Relaxed structures from a DFT study of P substituting for Al at the Σ5 (210)[001] symmetric tilt grain boundary in CsCl-type NiAl

They can include metastable forms and reference structures, such as a clean host or a free molecule. Learned potentials proposed many of the starting structures, and made any amorphous part.

A periodic cell (87 Al, 88 Ni and 1 P atoms), relaxed in r2SCAN with the first 24 atoms held:
176
Lattice="5.7275 6.4036 0 -5.7275 6.4036 0 0 0 28.8485" pbc="T T T"
Al -2.148 4.396 0.746
Al 0.716 4.396 0.746
Al 3.58 4.396 0.746
Al 0.716 10.8 0.746
Ni -3.58 6.177 1.605
Ni -0.716 6.177 1.605
Ni 2.148 6.177 1.605
Ni 5.012 6.177 1.605
Al 0.716 1.721 1.888
Al -2.148 8.125 1.888
Al 0.716 8.125 1.888
Al 3.58 8.125 1.888
Ni -2.148 4.043 27.233
Ni 0.716 4.044 27.233
Ni 3.58 4.043 27.233
Ni 0.716 10.447 27.233
Al -0.716 2.226 28.099
Al -3.58 8.63 28.099
Al -0.716 8.63 28.099
Al 2.148 8.63 28.099
Ni -5.012 6.721 28.502
Ni -2.148 6.721 28.502
Ni 0.716 6.721 28.502
Ni 3.58 6.721 28.502
Ni -0.716 3.613 2.638
Ni 2.147 3.613 2.637
Ni -0.716 10.017 2.637
Ni 2.148 10.017 2.637
Al -2.148 5.537 3.387
Al 0.716 5.537 3.387
Al 3.58 5.537 3.388
Al 0.716 11.94 3.388
Ni -0.716 1.112 3.922
Ni -3.581 7.516 3.921
Ni -0.716 7.517 3.922
Ni 2.148 7.516 3.922
Al -2.148 2.988 4.577
Al 0.716 2.988 4.577
Al -2.149 9.392 4.576
Al 0.716 9.392 4.576
Ni -3.58 4.885 5.263
Ni -0.717 4.885 5.261
Ni 2.147 4.885 5.263
Ni -0.717 11.287 5.263
Al -5.013 6.825 5.87
Al -2.149 6.826 5.868
Al 0.715 6.826 5.868
Al 3.579 6.825 5.87
Ni -0.717 2.326 6.483
Ni -3.581 8.73 6.484
Ni -0.717 8.73 6.483
Ni 2.147 8.73 6.484
Al -2.148 4.258 7.168
Al 0.713 4.258 7.168
Al 3.577 4.259 7.169
Al 0.715 10.663 7.169
Ni -3.579 6.196 7.805
Ni -0.718 6.195 7.799
Ni 2.142 6.196 7.805
Ni 5.01 6.194 7.808
Al 0.714 1.71 8.429
Al -2.148 8.116 8.428
Al 0.711 8.116 8.428
Al 3.577 8.113 8.429
Ni -0.719 3.645 9.088
Ni 2.142 3.646 9.083
Ni -0.719 10.053 9.086
Ni 2.148 10.05 9.083
Al 3.572 5.55 9.732
Al -2.145 5.552 9.732
Al 0.708 5.551 9.732
Al 0.718 11.953 9.732
Ni -0.719 1.055 10.367
Ni -3.573 7.462 10.363
Ni -0.719 7.474 10.372
Ni 2.135 7.462 10.362
Al -2.151 2.983 10.964
Al 0.712 2.982 10.964
Al -2.157 9.398 10.964
Al 0.719 9.398 10.963
Ni -3.569 4.875 11.676
Ni -0.72 4.872 11.676
Ni 2.131 4.873 11.676
Ni -0.719 11.287 11.671
Al -5.003 6.816 12.289
Al -2.142 6.824 12.308
Al 0.704 6.823 12.308
Al 3.563 6.815 12.289
Ni -0.72 2.328 12.804
Ni -3.587 8.731 12.804
Ni 2.146 8.73 12.804
Ni -0.719 8.779 12.803
Al -2.152 4.138 13.664
Al 0.713 4.138 13.664
Al 3.562 4.162 13.66
Al 0.727 10.566 13.66
Ni 5.008 6.083 14.024
Ni -0.718 6.033 14.075
Ni -3.579 6.06 14.09
Ni 2.141 6.06 14.09
Al -0.721 8.355 15.113
Al -0.719 1.973 15.172
Al -3.606 8.359 15.174
Al 2.167 8.358 15.174
Ni -2.137 6.622 16.035
Ni 0.697 6.622 16.035
Ni -5.105 6.491 16.05
Ni 3.667 6.491 16.05
Al -3.529 4.659 16.282
Al -0.719 4.662 16.314
Al 2.09 4.659 16.28
P -0.718 11.131 16.628
Ni -2.091 9.254 16.999
Ni 0.648 9.257 16.996
Ni -2.152 2.768 17.057
Ni 0.712 2.768 17.058
Al -3.583 7.265 17.791
Al -0.719 7.276 17.818
Al 2.145 7.265 17.791
Al -0.719 0.895 17.85
Ni -2.152 5.295 18.347
Ni 0.715 5.294 18.346
Ni 3.585 5.263 18.34
Ni 0.705 11.667 18.341
Al -0.719 3.418 19.004
Al 2.15 3.4 18.994
Al 2.14 9.804 18.993
Al -0.719 9.784 19.058
Ni 0.728 1.52 19.687
Ni -2.154 7.9 19.702
Ni 0.717 7.9 19.702
Ni 3.562 7.924 19.687
Al -3.584 5.967 20.296
Al -0.718 5.964 20.298
Al 2.147 5.967 20.296
Al 5.009 5.975 20.307
Ni -2.153 4.059 20.911
Ni 0.718 4.059 20.91
Ni 3.575 4.062 20.921
Ni 0.718 10.466 20.92
Al -0.718 2.127 21.594
Al -3.581 8.53 21.603
Al -0.718 8.528 21.609
Al 2.145 8.531 21.603
Ni -5.011 6.592 22.237
Ni -2.147 6.586 22.241
Ni 0.713 6.586 22.241
Ni 3.576 6.592 22.237
Al -3.581 4.67 22.861
Al -0.717 4.666 22.858
Al 2.146 4.67 22.861
Al -0.717 11.076 22.861
Ni -2.147 2.732 23.519
Ni 0.713 2.732 23.518
Ni -2.149 9.138 23.523
Ni 0.716 9.138 23.523
Al -0.717 0.83 24.163
Al -3.581 7.235 24.165
Al -0.717 7.235 24.166
Al 2.148 7.235 24.165
Ni -2.148 5.323 24.794
Ni 0.715 5.323 24.794
Ni 3.578 5.322 24.798
Ni 0.716 11.725 24.798
Al -0.716 3.393 25.396
Al 2.146 3.393 25.397
Al -0.716 9.798 25.398
Al 2.149 9.797 25.397
Ni 0.715 1.505 26.107
Ni -2.149 7.91 26.105
Ni 0.716 7.91 26.105
Ni 3.581 7.909 26.107
Al -3.579 5.967 26.728
Al -0.716 5.967 26.728
Al 2.147 5.967 26.729
Al 5.011 5.966 26.729

A slab (87 Al, 88 Ni and 1 P atoms), relaxed in r2SCAN with the first 24 atoms held:
176
Lattice="5.7275 6.4036 0 -5.7275 6.4036 0 0 0 40.62" pbc="T T F"
Ni -2.148 4.039 18.481
Ni 0.717 4.04 18.481
Ni 3.581 4.039 18.481
Ni 0.717 10.443 18.481
Al -0.716 2.218 19.343
Al -3.579 8.622 19.343
Al -0.715 8.622 19.343
Al 2.149 8.622 19.343
Ni -5.011 6.712 19.749
Ni -2.147 6.712 19.749
Ni 0.717 6.712 19.749
Ni 3.58 6.712 19.749
Al -2.148 4.391 20.841
Al 0.717 4.391 20.841
Al 3.581 4.391 20.841
Al 0.717 10.795 20.841
Ni -3.579 6.17 21.699
Ni -0.716 6.17 21.699
Ni 2.149 6.17 21.699
Ni 5.013 6.17 21.699
Al 0.717 1.718 21.979
Al -2.147 8.121 21.979
Al 0.717 8.121 21.979
Al 3.58 8.121 21.979
Al -0.719 1.98 6.522
Al -3.611 8.395 6.551
Al 2.174 8.397 6.553
Ni -5.029 6.603 7.207
Ni -2.202 6.626 7.23
Ni 0.764 6.627 7.229
Ni 3.591 6.603 7.206
Al -3.58 4.7 7.609
Al -0.719 4.727 7.618
Al 2.142 4.699 7.607
Al -0.719 11.072 7.629
Ni -2.127 2.827 8.341
Ni 0.689 2.826 8.341
Ni -2.162 9.199 8.313
Ni 0.724 9.199 8.313
Al -0.719 7.284 8.962
Al -0.719 0.845 9.051
Al -3.602 7.246 9.05
Al 2.164 7.247 9.05
Ni -2.148 5.304 9.634
Ni 0.712 5.304 9.634
Ni 3.573 5.289 9.621
Ni 0.716 11.692 9.621
Al -0.719 9.793 10.245
Al -0.718 3.397 10.281
Al 2.147 3.391 10.255
Al 2.143 9.795 10.255
Ni -2.144 7.876 10.91
Ni 0.706 7.876 10.91
Ni 0.711 1.478 10.957
Ni 3.58 7.882 10.957
Al 5.01 5.947 11.554
Al -3.584 5.951 11.559
Al -0.718 5.954 11.552
Al 2.148 5.951 11.559
Ni -2.156 4.038 12.185
Ni 0.721 4.038 12.185
Ni 3.581 4.027 12.176
Ni 0.711 10.43 12.175
Al -3.573 8.508 12.842
Al -0.717 8.505 12.835
Al 2.139 8.508 12.841
Al -0.717 2.111 12.854
Ni -5.013 6.58 13.493
Ni -2.147 6.574 13.493
Ni 0.713 6.574 13.493
Ni 3.579 6.581 13.493
Al -3.584 4.66 14.111
Al -0.717 4.66 14.113
Al 2.15 4.661 14.112
Al -0.717 11.062 14.109
Ni -2.152 2.731 14.759
Ni 0.72 2.731 14.76
Ni -2.145 9.129 14.757
Ni 0.713 9.129 14.757
Al -0.716 0.83 15.415
Al -3.579 7.231 15.414
Al -0.716 7.228 15.413
Al 2.147 7.231 15.414
Ni -2.148 5.315 16.045
Ni 0.716 5.315 16.044
Ni 3.58 5.32 16.039
Ni 0.717 11.724 16.038
Al -0.716 3.386 16.643
Al 2.15 3.387 16.642
Al -0.716 9.792 16.642
Al 2.147 9.79 16.642
Ni 0.717 1.502 17.354
Ni -2.146 7.905 17.351
Ni 0.715 7.905 17.352
Ni 3.58 7.905 17.354
Al -3.58 5.963 17.975
Al -0.715 5.962 17.975
Al 2.148 5.962 17.975
Al 5.013 5.963 17.973
Ni -0.716 3.61 22.728
Ni 2.148 3.611 22.73
Ni -0.714 10.014 22.73
Ni 2.149 10.014 22.729
Al -2.147 5.538 23.486
Al 0.715 5.537 23.484
Al 3.58 5.538 23.482
Al 0.717 11.94 23.485
Ni -0.717 1.118 24.011
Ni -3.582 7.521 24.011
Ni -0.714 7.521 24.011
Ni 2.147 7.521 24.012
Al -2.148 2.995 24.673
Al 0.714 2.994 24.672
Al -2.148 9.395 24.671
Al 0.717 9.398 24.672
Ni -3.582 4.896 25.372
Ni -0.716 4.895 25.372
Ni 2.15 4.891 25.362
Ni -0.72 11.295 25.362
Al -5.017 6.836 25.958
Al -2.149 6.837 25.958
Al 0.719 6.836 25.958
Al 3.578 6.836 25.958
Ni -0.72 2.34 26.586
Ni -3.583 8.742 26.582
Ni -0.715 8.742 26.582
Ni 2.148 8.743 26.587
Al -2.15 4.261 27.272
Al 0.718 4.261 27.269
Al 3.577 4.26 27.27
Al 0.709 10.665 27.269
Ni -3.59 6.196 27.887
Ni -0.709 6.195 27.887
Ni 2.152 6.198 27.893
Ni 5.001 6.198 27.893
Al 0.706 1.717 28.518
Al -2.15 8.117 28.512
Al 0.72 8.121 28.518
Al 3.576 8.121 28.525
Ni -0.714 3.63 29.193
Ni 2.146 3.623 29.19
Ni -0.722 10.027 29.189
Ni 2.14 10.035 29.194
Al -2.151 5.554 29.795
Al 0.724 5.551 29.816
Al 3.575 5.551 29.82
Al 0.7 11.955 29.815
Ni -0.727 1.077 30.445
Ni -3.599 7.474 30.408
Ni -0.705 7.474 30.408
Ni 2.15 7.481 30.445
Al -2.152 3.005 31.117
Al 0.719 2.996 31.127
Al -2.153 9.391 31.122
Al 0.704 9.399 31.127
Ni -3.589 4.927 31.712
Ni -0.717 4.927 31.714
Ni 2.155 4.902 31.733
Ni -0.733 11.305 31.732
Al -2.153 6.862 32.272
Al -5.01 6.893 32.377
Al 0.704 6.892 32.379
Al 3.575 6.888 32.385
Ni -0.727 2.411 32.989
Ni 2.15 8.814 32.989
Ni 2.149 2.414 33.091
Ni -0.728 8.817 33.089
Al -2.153 4.299 33.717
Al 0.691 4.329 33.72
Al 0.731 10.731 33.719
Al 3.575 4.331 33.77
Ni 2.14 6.224 34.131
Ni 5.013 6.223 34.131
Ni -3.509 6.294 34.134
Ni -0.801 6.292 34.136
P -2.154 7.974 34.64

A slab (88 Al and 88 Ni atoms), relaxed in r2SCAN with the first 24 atoms held:
176
Lattice="5.7275 6.4036 0 -5.7275 6.4036 0 0 0 40.62" pbc="T T F"
Ni -2.148 4.039 18.481
Ni 0.717 4.04 18.481
Ni 3.581 4.039 18.481
Ni 0.717 10.443 18.481
Al -0.716 2.218 19.343
Al -3.579 8.622 19.343
Al -0.715 8.622 19.343
Al 2.149 8.622 19.343
Ni -5.011 6.712 19.749
Ni -2.147 6.712 19.749
Ni 0.717 6.712 19.749
Ni 3.58 6.712 19.749
Al -2.148 4.391 20.841
Al 0.717 4.391 20.841
Al 3.581 4.391 20.841
Al 0.717 10.795 20.841
Ni -3.579 6.17 21.699
Ni -0.716 6.17 21.699
Ni 2.149 6.17 21.699
Ni 5.013 6.17 21.699
Al 0.717 1.718 21.979
Al -2.147 8.121 21.979
Al 0.717 8.121 21.979
Al 3.58 8.121 21.979
Al -0.719 1.982 6.523
Al -3.611 8.397 6.553
Al 2.175 8.399 6.555
Ni -5.029 6.605 7.207
Ni -2.201 6.629 7.232
Ni 0.763 6.63 7.231
Ni 3.591 6.604 7.206
Al -3.579 4.702 7.61
Al -0.719 4.73 7.619
Al 2.141 4.701 7.608
Al -0.719 11.073 7.63
Ni -2.125 2.829 8.343
Ni 0.688 2.828 8.342
Ni -2.162 9.2 8.314
Ni 0.726 9.2 8.313
Al -0.718 7.286 8.965
Al -0.719 0.846 9.051
Al -3.602 7.247 9.051
Al 2.165 7.248 9.051
Ni -2.148 5.306 9.635
Ni 0.713 5.306 9.635
Ni 3.574 5.289 9.622
Ni 0.716 11.693 9.622
Al -0.718 9.794 10.246
Al -0.718 3.399 10.282
Al 2.147 3.392 10.255
Al 2.144 9.796 10.255
Ni -2.144 7.877 10.91
Ni 0.707 7.878 10.91
Ni 0.711 1.479 10.957
Ni 3.581 7.883 10.957
Al 5.01 5.948 11.555
Al -3.584 5.952 11.559
Al -0.717 5.955 11.552
Al 2.149 5.952 11.559
Ni -2.156 4.039 12.186
Ni 0.722 4.04 12.187
Ni 3.581 4.027 12.176
Ni 0.711 10.431 12.175
Al -3.573 8.509 12.842
Al -0.717 8.506 12.835
Al 2.139 8.509 12.842
Al -0.717 2.112 12.854
Ni -5.013 6.581 13.493
Ni -2.147 6.575 13.493
Ni 0.713 6.575 13.493
Ni 3.58 6.582 13.493
Al -3.583 4.661 14.112
Al -0.717 4.661 14.114
Al 2.151 4.662 14.112
Al -0.717 11.063 14.109
Ni -2.152 2.732 14.76
Ni 0.72 2.732 14.761
Ni -2.145 9.129 14.757
Ni 0.713 9.129 14.757
Al -0.716 0.831 15.415
Al -3.579 7.231 15.414
Al -0.716 7.229 15.413
Al 2.147 7.231 15.414
Ni -2.148 5.315 16.046
Ni 0.717 5.315 16.045
Ni 3.58 5.321 16.039
Ni 0.717 11.725 16.038
Al -0.715 3.386 16.643
Al 2.151 3.387 16.642
Al -0.715 9.792 16.642
Al 2.147 9.79 16.643
Ni 0.717 1.502 17.354
Ni -2.146 7.905 17.352
Ni 0.715 7.905 17.352
Ni 3.58 7.905 17.355
Al -3.579 5.963 17.975
Al -0.715 5.962 17.976
Al 2.149 5.963 17.975
Al 5.013 5.963 17.973
Ni -0.716 3.61 22.731
Ni 2.15 3.608 22.73
Ni -0.715 10.012 22.73
Ni 2.149 10.014 22.732
Al -2.147 5.535 23.483
Al 0.717 5.534 23.483
Al 3.58 5.534 23.483
Al 0.716 11.938 23.483
Ni -0.716 1.113 24.011
Ni -3.58 7.517 24.012
Ni -0.715 7.517 24.013
Ni 2.148 7.516 24.011
Al -2.147 2.988 24.671
Al 0.716 2.987 24.672
Al -2.148 9.391 24.672
Al 0.716 9.391 24.672
Ni -3.581 4.887 25.365
Ni -0.715 4.886 25.365
Ni 2.149 4.883 25.362
Ni -0.718 11.287 25.363
Al -5.017 6.829 25.957
Al -2.148 6.829 25.956
Al 0.72 6.828 25.956
Al 3.579 6.827 25.958
Ni -0.72 2.331 26.581
Ni -3.582 8.733 26.585
Ni -0.714 8.733 26.585
Ni 2.15 8.734 26.581
Al -2.149 4.254 27.27
Al 0.715 4.252 27.269
Al 3.578 4.253 27.267
Al 0.714 10.656 27.269
Ni -3.587 6.189 27.879
Ni -0.711 6.188 27.88
Ni 2.15 6.19 27.893
Ni 5.006 6.19 27.892
Al 0.705 1.708 28.518
Al -2.149 8.107 28.518
Al 0.723 8.112 28.518
Al 3.578 8.114 28.524
Ni -0.72 3.627 29.197
Ni 2.147 3.616 29.187
Ni -0.72 10.02 29.186
Ni 2.147 10.032 29.198
Al -2.15 5.55 29.797
Al 0.717 5.545 29.812
Al 3.577 5.541 29.814
Al 0.709 11.95 29.812
Ni -0.724 1.059 30.446
Ni -3.595 7.473 30.423
Ni -0.706 7.473 30.423
Ni 2.15 7.462 30.446
Al -2.151 2.988 31.12
Al 0.708 2.988 31.11
Al -2.151 9.387 31.12
Al 0.717 9.391 31.11
Ni -3.587 4.91 31.721
Ni -0.716 4.909 31.723
Ni 2.151 4.896 31.723
Ni -0.726 11.3 31.721
Al -2.151 6.839 32.292
Al -5.013 6.874 32.378
Al 0.71 6.874 32.379
Al 3.576 6.87 32.392
Ni -0.722 2.39 32.985
Ni 2.13 2.392 33.031
Ni -0.706 8.795 33.03
Ni 2.147 8.793 32.985
Al -2.152 4.255 33.748
Al 0.712 4.279 33.725
Al 3.577 4.305 33.749
Al 0.713 10.682 33.723
Ni -3.541 6.198 34.114
Ni -0.762 6.196 34.114
Ni 2.127 6.199 34.133
Ni 5.026 6.199 34.133
Al -2.151 7.994 34.777

A slab (87 Al, 88 Ni and 1 P atoms), relaxed in r2SCAN with the first 24 atoms held:
176
Lattice="5.7275 6.4036 0 -5.7275 6.4036 0 0 0 40.62" pbc="T T F"
Ni -2.148 4.039 18.481
Ni 0.717 4.04 18.481
Ni 3.581 4.039 18.481
Ni 0.717 10.443 18.481
Al -0.716 2.218 19.343
Al -3.579 8.622 19.343
Al -0.715 8.622 19.343
Al 2.149 8.622 19.343
Ni -5.011 6.712 19.749
Ni -2.147 6.712 19.749
Ni 0.717 6.712 19.749
Ni 3.58 6.712 19.749
Al -2.148 4.391 20.841
Al 0.717 4.391 20.841
Al 3.581 4.391 20.841
Al 0.717 10.795 20.841
Ni -3.579 6.17 21.699
Ni -0.716 6.17 21.699
Ni 2.149 6.17 21.699
Ni 5.013 6.17 21.699
Al 0.717 1.718 21.979
Al -2.147 8.121 21.979
Al 0.717 8.121 21.979
Al 3.58 8.121 21.979
Al -0.72 1.968 6.496
Al -3.65 8.393 6.533
Al 2.209 8.393 6.534
P -0.724 8.378 6.592
Ni -5.03 6.598 7.199
Ni 3.589 6.6 7.199
Ni -2.11 6.704 7.205
Ni 0.666 6.706 7.204
Al -3.562 4.722 7.615
Al -0.721 4.729 7.648
Al 2.119 4.724 7.615
Al -0.722 11.083 7.583
Ni -2.125 2.822 8.314
Ni 0.684 2.823 8.314
Ni -2.146 9.19 8.269
Ni 0.701 9.189 8.267
Al -0.72 0.844 9.043
Al -3.602 7.24 9.043
Al 2.161 7.24 9.043
Al -0.721 7.257 9.066
Ni -2.159 5.301 9.634
Ni 0.719 5.303 9.635
Ni 3.587 5.273 9.605
Ni 0.7 11.675 9.603
Al 2.147 3.388 10.246
Al 2.142 9.791 10.245
Al -0.719 3.398 10.271
Al -0.72 9.785 10.261
Ni -2.167 7.88 10.938
Ni 0.728 7.88 10.937
Ni 0.701 1.486 10.957
Ni 3.588 7.889 10.956
Al -3.597 5.947 11.55
Al 5.009 5.945 11.546
Al 2.16 5.948 11.55
Al -0.719 5.952 11.559
Ni -2.156 4.04 12.176
Ni 0.72 4.041 12.176
Ni 3.579 4.027 12.18
Ni 0.712 10.43 12.179
Al -3.583 8.512 12.847
Al -0.718 8.508 12.843
Al 2.147 8.512 12.846
Al -0.718 2.114 12.855
Ni -5.017 6.577 13.493
Ni -2.153 6.578 13.48
Ni 0.718 6.578 13.481
Ni 3.583 6.577 13.493
Al -3.581 4.661 14.11
Al -0.717 4.663 14.111
Al 2.148 4.662 14.111
Al -0.717 11.061 14.109
Ni -2.151 2.731 14.761
Ni 0.718 2.732 14.761
Ni -2.147 9.131 14.761
Ni 0.714 9.131 14.761
Al -0.716 0.831 15.417
Al -3.579 7.231 15.413
Al -0.716 7.228 15.409
Al 2.147 7.231 15.413
Ni -2.149 5.317 16.04
Ni 0.716 5.317 16.04
Ni 3.581 5.32 16.038
Ni 0.715 11.724 16.038
Al -0.716 3.388 16.643
Al 2.148 3.388 16.643
Al -0.716 9.791 16.644
Al 2.148 9.792 16.643
Ni 0.716 1.502 17.356
Ni -2.147 7.905 17.351
Ni 0.716 7.905 17.351
Ni 3.58 7.905 17.356
Al -3.579 5.962 17.974
Al -0.715 5.962 17.972
Al 2.148 5.962 17.974
Al 5.012 5.963 17.974
Ni -0.715 3.609 22.73
Ni 2.149 3.61 22.731
Ni -0.714 10.013 22.729
Ni 2.149 10.013 22.731
Al -2.147 5.535 23.484
Al 0.717 5.535 23.484
Al 3.581 5.535 23.484
Al 0.717 11.938 23.484
Ni -0.716 1.115 24.012
Ni -3.579 7.519 24.012
Ni -0.716 7.518 24.012
Ni 2.148 7.518 24.012
Al -2.147 2.99 24.673
Al 0.716 2.99 24.673
Al -2.147 9.394 24.673
Al 0.716 9.394 24.673
Ni -3.58 4.888 25.365
Ni -0.716 4.888 25.365
Ni 2.148 4.888 25.364
Ni -0.716 11.292 25.365
Al -5.012 6.831 25.957
Al -2.148 6.831 25.957
Al 0.715 6.831 25.957
Al 3.579 6.831 25.957
Ni -0.716 2.334 26.587
Ni -3.58 8.737 26.586
Ni -0.716 8.738 26.586
Ni 2.147 8.737 26.587
Al -2.149 4.256 27.269
Al 0.715 4.256 27.269
Al 3.579 4.256 27.269
Al 0.715 10.66 27.269
Ni -3.581 6.194 27.888
Ni -0.717 6.194 27.888
Ni 2.147 6.194 27.888
Ni 5.01 6.194 27.888
Al 0.715 1.71 28.522
Al -2.149 8.113 28.521
Al 0.715 8.113 28.521
Al 3.579 8.113 28.522
Ni -0.718 3.619 29.191
Ni 2.146 3.619 29.192
Ni -0.718 10.023 29.191
Ni 2.146 10.023 29.192
Al -2.15 5.547 29.806
Al 0.714 5.547 29.806
Al 3.578 5.547 29.806
Al 0.714 11.951 29.806
Ni -0.718 1.061 30.435
Ni -3.582 7.465 30.435
Ni -0.718 7.465 30.435
Ni 2.146 7.465 30.435
Al -2.15 2.988 31.121
Al 0.713 2.988 31.121
Al -2.15 9.392 31.121
Al 0.713 9.392 31.121
Ni -3.583 4.914 31.704
Ni -0.719 4.914 31.704
Ni 2.145 4.914 31.704
Ni -0.719 11.318 31.704
Al -5.014 6.876 32.377
Al -2.15 6.876 32.377
Al 0.713 6.876 32.377
Al 3.577 6.876 32.377
Ni -0.718 2.388 32.995
Ni -3.582 8.792 32.995
Ni -0.719 8.792 32.995
Ni 2.145 8.792 32.995
Al -2.15 4.275 33.717
Al 0.713 4.275 33.716
Al 3.577 4.275 33.716
Al 0.713 10.678 33.716
Ni -3.582 6.187 34.119
Ni -0.719 6.188 34.119
Ni 2.145 6.187 34.119
Ni 5.009 6.188 34.119

A slab (87 Al, 88 Ni and 1 P atoms), relaxed in r2SCAN with the first 24 atoms held:
176
Lattice="5.7275 6.4036 0 -5.7275 6.4036 0 0 0 40.62" pbc="T T F"
Ni -2.148 4.039 18.481
Ni 0.717 4.04 18.481
Ni 3.581 4.039 18.481
Ni 0.717 10.443 18.481
Al -0.716 2.218 19.343
Al -3.579 8.622 19.343
Al -0.715 8.622 19.343
Al 2.149 8.622 19.343
Ni -5.011 6.712 19.749
Ni -2.147 6.712 19.749
Ni 0.717 6.712 19.749
Ni 3.58 6.712 19.749
Al -2.148 4.391 20.841
Al 0.717 4.391 20.841
Al 3.581 4.391 20.841
Al 0.717 10.795 20.841
Ni -3.579 6.17 21.699
Ni -0.716 6.17 21.699
Ni 2.149 6.17 21.699
Ni 5.013 6.17 21.699
Al 0.717 1.718 21.979
Al -2.147 8.121 21.979
Al 0.717 8.121 21.979
Al 3.58 8.121 21.979
Al -0.721 1.964 6.5
Al -3.585 8.367 6.5
Al -0.722 8.367 6.5
Al 2.143 8.367 6.5
Ni -5.017 6.615 7.21
Ni -2.153 6.615 7.21
Ni 0.71 6.615 7.21
Ni 3.575 6.615 7.21
Al -3.585 4.706 7.621
Al -0.721 4.706 7.621
Al 2.143 4.707 7.621
Al -0.721 11.11 7.621
Ni -2.153 2.813 8.292
Ni 0.711 2.813 8.292
Ni -2.154 9.217 8.292
Ni 0.71 9.216 8.291
Al -0.72 0.846 9.043
Al -3.584 7.25 9.043
Al -0.721 7.25 9.043
Al 2.143 7.25 9.043
Ni -2.152 5.288 9.628
Ni 0.712 5.289 9.628
Ni 3.576 5.289 9.628
Ni 0.712 11.692 9.628
Al -0.719 3.384 10.253
Al 2.144 3.384 10.253
Al -0.72 9.787 10.253
Al 2.144 9.787 10.253
Ni 0.713 1.473 10.949
Ni -2.151 7.876 10.949
Ni 0.712 7.876 10.949
Ni 3.576 7.877 10.949
Al -3.582 5.945 11.555
Al -0.719 5.945 11.555
Al 2.145 5.945 11.555
Al 5.009 5.945 11.555
Ni -2.15 4.027 12.176
Ni 0.714 4.027 12.177
Ni 3.578 4.027 12.177
Ni 0.714 10.431 12.177
Al -0.718 2.104 12.848
Al -3.582 8.507 12.848
Al -0.718 8.507 12.848
Al 2.146 8.507 12.848
Ni -5.013 6.573 13.493
Ni -2.149 6.573 13.493
Ni 0.715 6.573 13.493
Ni 3.578 6.573 13.493
Al -3.581 4.657 14.11
Al -0.717 4.657 14.11
Al 2.147 4.657 14.11
Al -0.717 11.06 14.11
Ni -2.148 2.728 14.76
Ni 0.715 2.728 14.76
Ni -2.148 9.132 14.761
Ni 0.716 9.132 14.76
Al -0.716 0.827 15.415
Al -3.58 7.231 15.415
Al -0.716 7.231 15.415
Al 2.148 7.231 15.415
Ni -2.148 5.318 16.038
Ni 0.716 5.318 16.038
Ni 3.58 5.318 16.038
Ni 0.716 11.722 16.038
Al -0.716 3.387 16.643
Al 2.148 3.387 16.643
Al -0.715 9.791 16.643
Al 2.148 9.791 16.643
Ni 0.716 1.501 17.354
Ni -2.147 7.905 17.355
Ni 0.716 7.905 17.354
Ni 3.58 7.905 17.354
Al -3.579 5.962 17.974
Al -0.715 5.962 17.974
Al 2.148 5.962 17.974
Al 5.012 5.962 17.974
Ni -0.715 3.609 22.732
Ni 2.149 3.609 22.73
Ni -0.715 10.012 22.73
Ni 2.149 10.012 22.733
Al -2.147 5.534 23.484
Al 0.717 5.534 23.483
Al 3.581 5.534 23.483
Al 0.717 11.938 23.484
Ni -0.716 1.114 24.012
Ni -3.58 7.517 24.011
Ni -0.715 7.517 24.011
Ni 2.149 7.517 24.012
Al -2.147 2.988 24.674
Al 0.718 2.988 24.674
Al -2.147 9.391 24.674
Al 0.715 9.391 24.675
Ni -3.582 4.885 25.364
Ni -0.714 4.886 25.364
Ni 2.15 4.888 25.362
Ni -0.718 11.291 25.363
Al -5.012 6.831 25.956
Al -2.149 6.829 25.956
Al 0.716 6.831 25.956
Al 3.579 6.83 25.96
Ni -0.716 2.332 26.59
Ni -3.578 8.734 26.59
Ni -0.719 8.734 26.59
Ni 2.148 8.736 26.59
Al -2.149 4.254 27.264
Al 0.72 4.255 27.267
Al 3.579 4.257 27.272
Al 0.71 10.658 27.267
Ni -3.585 6.187 27.884
Ni -0.713 6.187 27.884
Ni 2.145 6.197 27.89
Ni 5.012 6.197 27.89
Al 0.717 1.707 28.524
Al -2.149 8.104 28.522
Al 0.712 8.111 28.524
Al 3.578 8.11 28.531
Ni -0.715 3.623 29.181
Ni 2.141 3.622 29.195
Ni -0.713 10.025 29.196
Ni 2.143 10.026 29.182
Al 0.724 5.544 29.819
Al -2.15 5.551 29.791
Al 3.577 5.555 29.803
Al 0.703 11.948 29.818
Ni -0.698 1.064 30.448
Ni -3.594 7.449 30.449
Ni -0.707 7.449 30.448
Ni 2.125 7.467 30.448
Al -2.151 2.996 31.1
Al 0.72 2.982 31.125
Al -2.151 9.363 31.059
Al 0.706 9.386 31.125
Ni -3.575 4.926 31.682
Ni -0.727 4.927 31.682
Ni 2.188 4.877 31.729
Ni -0.763 11.28 31.729
Al 3.576 6.915 32.349
Al -2.151 6.878 32.376
Al -5.018 6.881 32.454
Al 0.715 6.881 32.454
Ni -0.726 2.391 32.965
Ni 2.151 8.794 32.965
Ni -3.511 8.874 33.022
Ni -0.792 8.873 33.022
P 3.576 4.235 33.58
Al -2.151 4.247 33.714
Al 0.62 4.266 33.688
Al 0.804 10.669 33.686
Ni 2.266 5.956 34.075
Ni 4.885 5.956 34.076
Ni -3.526 6.168 34.144
Ni -0.777 6.168 34.145
